First-principles data

We ran PBEsol on the (11-20) surface of Hf2CN in R-3m (6.4 Å film) and found that its mean nearest-neighbour distance is 2.131 Å, its slab thickness between the outermost nuclei is 4.798 Å and its shortest nearest-neighbor distance is 2.116 Å.
We ran PBE on Fe3CoPdNi(010) surface in Amm2, No. 38 (d_slab = 7.4 Å) and found that its mean nearest-neighbour distance is 2.482 Å, its slab thickness between the outermost nuclei is 5.818 Å and its shortest nearest-neighbor distance is 2.418 Å.
We ran rev-vdW-DF2 on an ultrathin sheet of Fe2VSe4 in C2/m, No. 12 (2 ML) and found that its mean nearest-neighbour distance is 2.457 Å, its vertical distance between the top and bottom atoms is 9.553 Å and its mean layer spacing is 6.253 Å.
We ran PBE+D3(BJ) on an ultrathin sheet of BiAlS3 in P3m1, No. 156 (layer number N = 1) and found that its mean nearest-neighbour distance is 2.423 Å, its vertical distance between the top and bottom atoms is 6.489 Å and its unit-cell edge length a is 3.823 Å.
When beta-cobalt aluminide(110) surface (d_slab = 6.0 Å) is calculated with PBE, the mean nearest-neighbour distance is 2.441 Å, the slab thickness between the outermost nuclei is 4.181 Å and the shortest nearest-neighbor distance is 2.410 Å.
When the (110) surface of rock-salt SnSe in Fm-3m (6.3 Å film) is calculated with PBEsol, the mean nearest-neighbour distance is 2.893 Å, the slab thickness between the outermost nuclei is 3.983 Å and the shortest nearest-neighbor distance is 2.889 Å.
When FeCo2(0001) surface in P-3m1, No. 164 (d_slab = 12.3 Å) is calculated with PBE, the mean nearest-neighbour distance is 2.503 Å, the slab thickness between the outermost nuclei is 10.28 Å and the shortest nearest-neighbor distance is 2.483 Å.
We ran PBE on the (11-20) surface of lanthanum lutetium oxide (LaLuO3) in P3m1, No. 156 (d_slab = 7.5 Å) and found that its mean nearest-neighbour distance is 2.179 Å, its slab thickness between the outermost nuclei is 6.019 Å and its shortest nearest-neighbor distance is 2.108 Å.